Within HSE06 on r2SCAN+rVV10 geometries, an unsupported 7-cation-layer (010) slab cleaved from ferroelectric o-HfO2 (Pca21) (polar axis along c, clean surfaces) (remark: not checked against measurements) is found to have a surface energy (mean of both faces) of 1.97 J/m^2, an E − E(bulk monoclinic P21/c) of 534.1 meV per cation, a bulk energy of the parent phase with respect to monoclinic P21/c bulk of 72.4 meV per cation and an abs(E_vac(top face) − E_vac(bottom face)) of 0.24 eV.
Within one-shot HSE06 on r2SCAN+rVV10 orbitals and geometries, an isolated slab with 5 metal-atom layers built from bulk P21/c ZrO2 in the (111) orientation (1 O per face in a 49 Å² surface unit cell, each replaced with 2 F) (remark: not checked against measurements) is found to have a surface energy (mean of both faces, relative to the crystal and free HF and H2O at 0 K) of 0.54 J/m^2, an E_rel w.r.t. bulk monoclinic P21/c, HF(g) and H2O(g) at 0 K of 166.7 meV per cation, an energy of the exchange reaction between the bare film and HF, evolving H2O, per O replaced by 2 F (negative if exothermic) of -2.164 eV and a change in ionization potential relative to the bare film (from the bulk VBM, averaged over both surfaces) of 0.72 eV.
Within r2SCAN on r2SCAN+rVV10 geometries, a vacuum-separated Hf0.5Zr0.5O2 (100) slab containing 8 cation planes and constructed from the tetragonal structure (space group P42/nmc) (planes indexed in a 3.6 × 3.6 × 5.2 Å lattice, alternating hafnium and zirconium planes, 2 F replacing oxygen at each of 2 site(s) per 37 Å² per face) (remark: not checked against measurements; it may have no barrier to the lower form; only metastable) is found to have a surface energy (mean of both faces, relative to the crystal and free HF and H2O at 0 K) of -0.49 J/m^2, an E_rel w.r.t. bulk monoclinic P21/c, HF(g) and H2O(g) at 0 K of -27.5 meV per cation and an abs(E_vac(top face) − E_vac(bottom face)) of 0.00 eV.
an unsupported (210) thin film of brookite-phase TiO2 with 4 cation layers (indices in the a, b, c = 9.2, 5.4, 5.1 Å setting, adsorbate-free) was studied in r2SCAN+rVV10 (remark: not checked against measurements), where its surface energy (mean of both faces) equals 1.11 J/m^2 and its abs(E_vac(top face) − E_vac(bottom face)) equals 0.01 eV.